compound  case  functional  remark  result
clean (110) surface of tungsten  Cl atom (in BCl2; bonded to B, and to W of the surface) of the adsorbed product of the step BCl3 → BCl2* + Cl*, at a coverage of 0.88/nm²  r²SCAN+rVV10  the product may have lower forms  bond length Cl-B 1.86 Å; bond length Cl-W (to the surface) 2.68 Å; height above the adsorbate-free surface's top heavy atom 2.7 Å
fluorinated (001)-oriented m-HfO₂ slab with 7.6 bridge-bonded F atoms per nm²  Cl atom (bonded to B, and to Hf of the surface) of intact adsorbed BCl3, at a coverage of 0.95/nm²  r²SCAN+rVV10  one of several forms of this termination; the surface is metastable, as it has a lower form; partly dissociated, with a bond stretched by over 18%  bond length Cl-B 2.12 Å; bond length Cl-Hf (to the surface) 2.55 Å; height above the adsorbate-free surface's top heavy atom 1.5 Å